We ran HSE on a Ga vacancy near the interface of Al2SiO5 on GaN(0001) (3.5 Å into the GaN from interface 1, the Ga face, (0001), of GaN against Al2SiO5, at a site bonded to 4 N) (remark: one site in one model; this method missed its lab check) and found that its defect transition level above the valence band of GaN for charge -2 → -3, without lattice relaxation after the transition is 3.09 eV, its relaxation energy after the vertical transition from charge -2 to -3 is 0.69 eV, its defect transition level above the valence band of GaN for charge -3 → -2, without lattice relaxation after the transition is 1.82 eV, its relaxation energy after the vertical transition from charge -3 to -2 is 0.59 eV and its mass-weighted distortion ΔQ (-2/-3) is 1.8 amu^½ Å. We ran HSE on Si on La's site next to Zr on La's site in hexagonal La2O3 (space group P-3m1) (charge +1, spin 1/2, about Cs symmetry, nucleus: La with 7 O at 2.40 to 2.66 Å, 4.01 Å from the atom with the most spin, mean of 2 alike) (remark: hardly checked against measurements for such a metal; this charge is never the stable one; the isotropic part lacks core polarization) and found that its A_iso(¹³⁹La) is 20.2 MHz and its axial component T of the ¹³⁹La A-tensor (A∥ = a_iso + 2T) is 0.87 MHz. We ran r2SCAN ΔSCF on the lithium–carbon complex (Li_i–C_O) in quartz (SiO2) (space group #154) (charge -1, atom: Li with 4 O at 1.76 to 2.19 Å, part of the defect) (remark: such values missed their lab check, which had only other elements) and found that its Li 1s binding energy minus that of interstitial lithium in charge state +1 is -2.94 eV, its initial-state contribution to the Li 1s core-level shift relative to interstitial Li in charge state +1 is -2.96 eV and its final-state contribution to the Li 1s core-level shift relative to interstitial Li in charge state +1 is 0.02 eV. We ran transition-state theory on r2SCAN+rVV10 on the reaction Si-O + NH3 → Si-NH2 + H-O of one molecule with one Si-O bond in TiSi2O6 with an amorphous structure (attack on Si bonded to 4 O, cleaving one typical 1.63 Å bond to O that bridges 2 Si at 126°) (remark: not checked against measurements; a learned potential made the glass; other bonds change too; may be several orders of magnitude too high; the search is unsure in glasses with a metal; counted from a lower form of the glass; no tunnelling or back reaction) and found that its log10 of the rate in s⁻¹, normalized per bond, at the equilibrium gas loading for 1 bar and 25 °C is -25.3.